DFT results

Within HSE06-D3(BJ)//r²SCAN+rVV10, the etch step (*O)3Sn(OH) + HF(g) + H2O(g) → (*O)3SnF + H2O(g) + H2O(g) (HF replacing OH, with H2O as the proton's relay; Sn in place of the reacting Si atom) on OH-terminated SiO2(101) (α-cristobalite, single silanols, 4.9 OH nm⁻²) (lateral cell size: 1.63 nm²) (remark: not checked against measurements; a lower adsorbed state, with the proton already passed, may exist) is found to have a simultaneous adsorption energy of both reactant molecules (below zero when bound) of -1.51 eV.